{"formula": "gaseous RuH2Cl2", "case": "name: dichlorodihydridoruthenium", "xc": "ωB97M-V//ωB97X-D3(BJ)", "Ru 4d share of the orbital emptied by vertical ionization [%]": 98, "root-mean-square radius of the orbital emptied by vertical ionization [Å]": 1.0}
{"formula": "gaseous Ru(OH)3", "case": "name: trihydroxoruthenium", "xc": "ωB97M-V//ωB97X-D3(BJ)", "Ru 4d share of the orbital emptied by vertical ionization [%]": 85, "O 2p share of the orbital emptied by vertical ionization [%]": 10, "root-mean-square radius of the orbital emptied by vertical ionization [Å]": 1.2}
{"formula": "gaseous Ru(CO)4(PH3)", "case": "name: tetracarbonyl(phosphine)ruthenium", "xc": "ωB97M-V//ωB97X-D3(BJ)", "Ru 4d share of the orbital emptied by vertical ionization [%]": 47, "C 2p share of the orbital emptied by vertical ionization [%]": 19, "O 2p share of the orbital emptied by vertical ionization [%]": 15, "P 3p share of the orbital emptied by vertical ionization [%]": 9, "root-mean-square radius of the orbital emptied by vertical ionization [Å]": 1.9}
{"formula": "gaseous Ru(allyl)I", "case": "name: (allyl)iodoruthenium", "xc": "ωB97M-V//ωB97X-D3(BJ)", "Ru 4d share of the orbital emptied by vertical ionization [%]": 51, "I 5p share of the orbital emptied by vertical ionization [%]": 42, "root-mean-square radius of the orbital emptied by vertical ionization [Å]": 1.9}
{"formula": "gaseous Ru(iPrCp)", "case": "name: (isopropylcyclopentadienyl)ruthenium", "xc": "ωB97M-V//ωB97X-D3(BJ)", "Ru 4d share of the orbital emptied by vertical ionization [%]": 59, "C 2p share of the orbital emptied by vertical ionization [%]": 35, "share of the orbital emptied by vertical ionization that lies outside the free atoms' occupied shells [%]": 6, "root-mean-square radius of the orbital emptied by vertical ionization [Å]": 1.7}
{"formula": "gaseous Ru(acac)2(CO)", "case": "name: bis(acetylacetonato)(carbonyl)ruthenium", "xc": "ωB97M-V//ωB97X-D3(BJ)", "Ru 4d share of the orbital emptied by vertical ionization [%]": 85, "O 2p share of the orbital emptied by vertical ionization [%]": 11, "root-mean-square radius of the orbital emptied by vertical ionization [Å]": 1.2}
{"formula": "gaseous RuCl2", "case": "name: ruthenium dichloride", "xc": "ωB97M-V//ωB97X-D3(BJ)", "Ru 4d share of the orbital emptied by vertical ionization [%]": 100, "root-mean-square radius of the orbital emptied by vertical ionization [Å]": 1.0}
{"formula": "gaseous RuI", "case": "name: ruthenium monoiodide", "xc": "ωB97M-V//ωB97X-D3(BJ)", "Ru 4d share of the orbital emptied by vertical ionization [%]": 68, "Ru 5s share of the orbital emptied by vertical ionization [%]": 18, "I 5p share of the orbital emptied by vertical ionization [%]": 12, "root-mean-square radius of the orbital emptied by vertical ionization [Å]": 1.5}
{"formula": "gaseous RuH(CO)3", "case": "name: tricarbonylhydridoruthenium", "xc": "ωB97M-V//ωB97X-D3(BJ)", "Ru 4d share of the orbital emptied by vertical ionization [%]": 88, "O 2p share of the orbital emptied by vertical ionization [%]": 7, "C 2p share of the orbital emptied by vertical ionization [%]": 5, "root-mean-square radius of the orbital emptied by vertical ionization [Å]": 1.3}